Simulation summary

InN(0001):H, reaction H* + H* → H2(g) (recombinative desorption) at two neighbouring top atoms (In-H and In-H), H on three top atoms in four, 1.30 nm² cell
functional: RPBE//r²SCAN+rVV10
remark: not checked against measurements
reaction energy (to the separated products): 0.39 eV